Computed values

Crystal & System & Functional & Remark & r(F-Hf) [angstrom] & Adsorbate–surface F–Hf bond length [angstrom] & Height z (z = 0 at the top heavy atom of the adsorbate-free surface) [angstrom] \\
\hline
a-HfO$_2$ (6.7 OH/nm²) & F atom (bonded to Hf, and to Hf of the surface; one of 3 alike) of intact adsorbed HfF4, at a coverage of 0.84/nm² & r²SCAN+rVV10 & one small patch, and a learned potential made the glass & 2.10 & 2.21 & -1.6 \\